According to TM, the neutral As vacancy (VAs) (site 2 of 4) in Ga2In5P3As4 (#8) (42-atom simulation cell) (remark: doubtful: the moment doesn't fit the electron count, so bands are partly filled on this k-mesh) has a total magnetization of the cell of 0.556 Bohr magnetons and a largest local spin magnetic moment μ_spin of 0.065 Bohr magnetons. According to PBEsol+SOC, an As dopant on an O site (AsO) in LiRbO (#62) (1/8 substitution) has a total magnetization of the cell of 0.960 Bohr magnetons, a largest local spin magnetic moment μ_spin of 0.284 Bohr magnetons and a largest orbital moment magnitude on any atom of 0.073 Bohr magnetons. At the r²SCAN+rVV10 level, a S dopant on an O site (SO) in Ni3Sb4O6F6 (#217) (1/12 substitution) (remark: not the ground state) shows a total magnetization of the cell of 12 Bohr magnetons and a largest local spin magnetic moment μ_spin of 1.764 Bohr magnetons. According to r²SCAN+D4, Ag substituting for Zn in RbNaZnS2 (C2/c) (1 in 6) has a total magnetization of the cell of 1 Bohr magnetons and a largest local spin magnetic moment μ_spin of 0.210 Bohr magnetons.